Computed values

Formula	System	Theory	Remark	Result
beta-silicon carbide	platinum-for-carbon substitution	HSE06 hybrid DFT	spin-orbit coupling matters here, and is left out; less sure for a partly filled d or f shell; a charge may not be stable	(2+/+) defect level above the top of the valence band 1.82 eV; (2+/+) defect level below the bottom of the conduction band 0.40 eV; (+/0) defect level above the top of the valence band 2.02 eV; (+/0) defect level below the bottom of the conduction band 0.21 eV
clean W(110) surface	reaction Ru(EtCp)2 → Ru(EtCp)* + EtCp* (Ru(EtCp)2 = bis(ethylcyclopentadienyl)ruthenium) at a full inhibitor layer of butylphosphonic acid (bound by BuPO3H2 → PC4H10O3* + ½ H2; 5.4 per nm²), lateral cell area: 1.48 nm²	r2SCAN+rVV10	not checked against measurements; a surface atom is drawn up, over an unknown barrier; from a constrained structure, not a true saddle; its electronic state is in doubt	apparent barrier (transition state vs. separated reactants) 9.33 eV; E<sub>a</sub> from the adsorbed state 9.93 eV; shift of the transition-state energy by the inhibitor, inhibited less uninhibited surface, each at its best site 12.75 eV
alpha-quartz silicon dioxide	arsenic-for-silicon substitution, total magnetization (μB): 0 for q = +1, 1 for q = 0	HISS	one charge is never the lowest (negative U); such values missed their lab check	vertical emission energy for radiative electron capture at charge state +1 0.87 eV; vertical absorption energy for exciting an electron from the defect at charge 0 to the conduction band 6.78 eV; vertical emission energy for recombination of a valence band hole with the defect in charge state 0 2.20 eV; vertical optical ionization energy, hole to the valence band, initial charge state +1 8.10 eV
gaseous ZrCl(NMe2)2	name: chlorobis(dimethylamido)zirconium	ωB97X-D3(BJ)	-	Zr Hirshfeld charge 0.51 e; Cl Hirshfeld charge -0.28 e; Hirshfeld fragment charge of each dimethylamide ligand -0.12 e; Hirshfeld spin population on the Zr atom 0.95; Hirshfeld spin population on the Cl atom 0.02; Hirshfeld spin population per dimethylamido ligand 0.02
amorphous indium gallium zinc oxide with an atomic ratio of In:Ga:Zn = 1:3:6	Ga atom (with a share of the trapped electrons; neighbours O at 1.85, 1.90 and 1.91 Å; nearest metal Ga at 2.37 Å; 4.1 Å from the defect) at an O vacancy holding one H (charge -1; as H on metal; the missing O was bonded to 1 Ga and 3 Zn; nearest metals Ga at 1.8 Å, Zn at 1.9 Å, Zn at 2.2 Å, Zn at 2.6 Å and Zn at 3.3 Å)	r2SCAN meta-GGA	such values missed their lab check; a learned potential made the glass; metals trap two of the electrons, and in HSE06 such forms are almost never as stable as charge +1	⁷¹Ga C_Q -22.6 MHz; η<sub>Q</sub> 0.51
vacant oxygen site near the boundary between amorphous Al<sub>2</sub>O<sub>3</sub> and the (-201) face of β-phase Ga<sub>2</sub>O<sub>3</sub>	6.0 Å into the β-Ga2O3 from interface 1, total charge 0, reaction: the O vacancy + H2 → 2 H on its cations	HISS	one path at one site in one model; the H2 is bound to the site; the start is hardly a minimum; not checked against measurements	forward barrier height 0.02 eV; E<sub>FS</sub> − E<sub>IS</sub> -2.11 eV
perovskite BaSnO3	(001) film at +1% biaxial strain, space group P4/mmm, pseudocubic axes a ≤ b	r2SCAN+rVV10	this method missed its lab check; r2SCAN+rVV10 missed a lab check of how strain shifts anatase's soft mode	soft TO mode frequency for E ∥ a 130 cm-1; polar soft-mode frequency ω<sub>SM</sub> along b 130 cm-1; soft-mode frequency along the c axis 131 cm-1; soft-mode fraction of the ionic dielectric constant along a 0.36; Δε<sub>soft</sub>/ε<sub>ion</sub> along b 0.36; relative contribution of the soft mode to the lattice dielectric constant along c 0.37
gaseous SbH2(vinyl)	name: dihydrido(vinyl)antimony	PBE0-D3(BJ)//ωB97X-D3(BJ)	not checked against measurements	vertical ionization energy 9.23 eV; adiabatic ionization potential with rearrangement of the cation 7.41 eV